With GGA-PBE, we obtain for Ga5InN6 in R3, rhombohedral (+1.6% equibiaxial strain in (11-20)) a hole mass (harmonic mean over directions) of 0.296 m_e, an energy relative to the unstrained cell of 6.166 meV/atom and a mean in-plane stress, positive in tension of 4.994 GPa.